SrGe5Te6 [C2/m] by DFT-HSE06 (remark: doubtful) -> hole effective mass (harmonic mean over directions) 0.152 m0
Ba2BiNbO6 [C2/m] by AM05 (remark: doubtful) -> hole effective mass (harmonic mean over directions) 0.391 m0
HfSe2BrCl [P1] by DFT (LDA) -> hole effective mass (harmonic mean over directions) 1.202 m0, formation energy referenced to the P-1 phases of HfSe2Cl2 and HfSe2Br2 4.387 meV atom⁻¹
B2NP [I-42d] by GFN1-xTB (tight binding) -> hole effective mass (harmonic mean over directions) 1.414 m0, VRH shear modulus G 205.2 GPa, Hill Young's modulus EH 480.4 GPa, elastic constant C11 462.4 GPa, elastic constant C12 133.1 GPa
SnGeSi4 [Imm2] by DFT-r2SCAN -> hole effective mass (harmonic mean over directions) 0.167 m0
In2Te5 [I4/m] by DFT-r2SCAN -> hole effective mass (harmonic mean over directions) 0.521 m0, VRH shear modulus G 14.09 GPa, Hill Young's modulus EH 33.01 GPa, elastic constant C11 35.76 GPa, elastic constant C12 -0.43 GPa, elastic constant C13 8.03 GPa
Al4P3As [Amm2] by TASK -> hole effective mass (harmonic mean over directions) 0.392 m0
Rb2LiIrI4Br2 [C2/m] by DFT-PBEsol -> hole effective mass (harmonic mean over directions) 1.720 m0, ω_max(Γ) of the simulation cell 320.9 cm^-1, formation energy referenced to the P-3m1 phases of Rb2LiIrBr6 and Rb2LiIrI6 -0.367 meV atom⁻¹
Li6Au2IBr3 [C2] by r2SCAN+D4 -> hole effective mass (harmonic mean over directions) 0.726 m0
AgCd2GaSe4 [I-42m] by DFT-PBEsol -> hole effective mass (harmonic mean over directions) 0.121 m0, VRH shear modulus G 16.86 GPa, Hill Young's modulus EH 45.98 GPa, elastic constant C11 70.70 GPa, elastic constant C12 49.83 GPa
CuAgAl2S2Se2 [P1] by mBJ -> hole effective mass (harmonic mean over directions) 1.135 m0
Sr2AuP [Fm-3m] by MS2 -> hole effective mass (harmonic mean over directions) 0.179 m0